Computed values

| formula | symmetry | case | theory | result |
|---|---|---|---|---|
| Fe3W2Si | P63/mmc | non-spin-polarized | r2SCAN | average volume per atom 11.9 Å3/atom |
| AuBiCs2F6 | Fm-3m | - | r²SCAN+rVV10 | theoretical density 6.36 g/cm3; energy relative to competing phases 183 meV per atom; cohesive energy 3.63 eV/atom |
| CuFe12N4 | Im-3 | - | r2SCAN | net magnetization 0.69 μB/atom |
| LaRbO2 | R-3m | - | HSE06 | theoretical E_gap 4.85 eV |